First-principles data

* YSi (P21/m): LDA density of states within about 0.4 eV of the Fermi energy 0.569 states/eV per atom
* NiK$_2$Sr$_2$O$_2$Te$_2$ (I4/mmm): r2SCAN (remark: not the ground state) largest on-site spin moment 1.656 μ_B
* Nb$_2$Pb$_2$O$_7$ (Cmc2$_1$): r2SCAN+rVV10 calculated smallest direct gap 3.083 eV
* Zr$_2$HfSc (P4/mmm): HSE06 calculated band gap 0.00 eV
* GaPOS$_3$ (P1), [001] axis strained uniaxially by +1.2%: PBEsol V/N 20.7 Å^3/atom
* ThNBr (thorium nitride bromide) (P4/nmm): r2SCAN a 4.072 Å, cell parameter along the c axis 8.142 Å, mass density 8.021 g/cm3, mean nearest-neighbour distance 2.676 Å, average distance from Br to its 13 nearest neighbors 3.576 Å; vs measured: a = 4.11, c = 7.468 Å (PbFCl type)
* PtFe$_2$Mn (R$\bar{3}$m), in the unit cell of MnFe$_2$Ni: PBEsol (remark: without LO-TO splitting) ω$_{max}$(Γ) 369 cm^-1
* Sn$_2$NiRuNb$_2$ (I$\bar{4}$2d): MACE-MPA-0 (machine-learned potential) bulk modulus B 176 GPa
* TaHfCo$_4$Si$_4$ (Cmmm): r2SCAN E$_f$ -0.56 eV/atom
* Ga$_2$W (Cmcm), in the unit cell of WAl$_2$: r2SCAN mean nearest-neighbour distance 2.602 Å, average Ga-site bond length (12 nearest neighbors) 2.795 Å
* Li2BaSe2 (P-3m1): DD-PBE0 calculated band gap 3.76 eV
* FeSi (Pm-3m), at 6 GPa: HSE03 calculated band gap 0.00 eV; vs measured: FeSi (B20, P213) at ambient pressure: band gap = 0.05 eV (at low temperature, approximate)
* RuAl (ruthenium aluminide) (Pm): PBEsol density of states within about 0.2 eV of the Fermi energy 0.631 states/eV per atom
* Mg2Cd2HgTe5 (Imm2): MACE-MPA-0 (machine-learned potential) V/N 36.0 Å^3/atom
* Hg$_2$Cu$_4$SiGeS$_8$ (Pm), [100] axis strained uniaxially by +1%: HSE06 (remark: without LO-TO splitting) ω$_{max}$(Γ) 514 cm^-1
* Pb3Hg2SSe4 (R3m): HSE06 effective mass of electrons 0.14 m_0